First-principles data

Crystal, Space group, System, Theory, Remark, Result
"amorphous SiO₂ with a methylated surface, used as a model of SiOCH, having 2.8 Si-CH₃ and 1.4 OH per square nanometer", -, "bis(cyclopentadienyl)ruthenium adsorbed on a full inhibitor layer of bis(dimethylamino)dimethylsilane (bound by SiMe2(NMe2)2 + H* → SiC4H12N* + C2H7N; 0.7 per nm²), 1.45 nm² cell", ωB97M-V//r2SCAN+rVV10, not checked against measurements; one patch of a glass that a learned potential made; the slab may have a lower form, molecular adsorption energy (negative if bound) -0.70 eV
gaseous [(GaBr3)2]⁻, -, "doublet, rearranged, anion of: gallium tribromide dimer", ωB97X-D3(BJ), -, R_Ga–Ga 2.644 Å; Ga-Br distance (min.) 2.311 Å
a-HfO₂ with an OH site density of 6.7 sites/nm², -, "reaction O-H* + HfCl4 → O-HfCl3* + HCl at a full inhibitor layer of trimethoxy(propyl)silane (bound by Si(nPr)(OMe)3 + H* → SiC5H13O2* + CH4O; 2.5 per nm²), 1.19 nm² cell, gas at 10 Pa", transition-state theory on rev-vdW-DF2//r2SCAN+rVV10, "not checked against measurements; from a constrained structure, not a true saddle; one patch of a glass that a learned potential made; the true top may be higher; with estimated vibrations", "log10 of the net rate per site in s⁻¹ at 150 °C, ignoring competing reactions -10.5; log10 of the net rate per site in s⁻¹ at 250 °C, ignoring competing reactions -8.7; log10 of the net rate per site in s⁻¹ at 350 °C, ignoring competing reactions -7.5"
InP, F4̄3m, "antiphase domain boundary on (110), after sliding sideways from the ideal structure, under 3% compressive strain along the plane's normal, counting the work against that constant stress, repeated every 28 Å", r2SCAN, not checked against measurements, theoretical band gap of the perfect crystal 1.046 eV
amorphous gallium zinc oxide with an atomic Ga:Zn ratio of 1:2, -, "O atom (neighbours Zn at 1.93 Å (which has 4 O), Zn at 1.97 Å (4 O), Ga at 1.99 Å (3 O), Zn at 2.28 Å (5 O); 2.59 Å from the defect) at an O vacancy (charge +1; the missing O was bonded to 1 Ga and 2 Zn; nearest metals Ga at 1.7 Å, Zn at 2.0 Å, Zn at 2.3 Å, Ga at 3.2 Å and Ga at 3.5 Å)", HSE06 on r2SCAN geometries, not checked against measurements; a learned potential made the glass; this form is never the stable one in HSE06, isotropic hyperfine interaction constant of the ¹⁷O nucleus -59.3 MHz; principal ¹⁷O hyperfine coupling constant of smallest magnitude -47.1 MHz; principal ¹⁷O hyperfine coupling constant of intermediate magnitude -47.2 MHz; oxygen-17 principal hyperfine parameter A of largest magnitude -83.6 MHz
gas-phase dissociation Zr(MeCp)2Me(OMe) → Zr(MeCp)Me(OMe) + MeCp, -, -, PBE0-D3(BJ)//ωB97X-D3(BJ), not checked against measurements, dissociation energy at 0 K 3.79 eV
amorphous phase of InGaZnO₄ (3 K/ps quench), -, "In atom (bonded to 5 O; 2.79 Å from the defect) at an O vacancy holding one H (charge +1; as H on metal; the missing O was bonded to 2 In, 1 Ga and 1 Zn; nearest metals In at 2.1 Å, Zn at 2.2 Å, Ga at 2.2 Å, In at 2.8 Å and Ga at 3.3 Å)", r2SCAN, "not checked against measurements; a learned potential made the glass; includes a lasting rearrangement of the glass; without the cell's charged background, about 0.2 eV higher per unit of positive charge; with the core hole its sign may differ", initial-state In 1s core-level binding energy shift relative to the In average in the defect-free film 0.10 eV; defect-induced initial-state shift in the In 1s binding energy of the same atom 0.10 eV
aqueous half-reaction [Ru(H2O)6]³⁺ + e⁻ ⇌ [Ru(H2O)6]²⁺, -, -, PBE0-D3(BJ)/SMD//B3LYP-D4 with no outer waters and a literature proton hydration energy, the same calculation in ωB97M-V/SMD missed its lab check; the method's mean absolute error on like measurements is 0.38 V, standard redox potential (vs. SHE) 0.78 V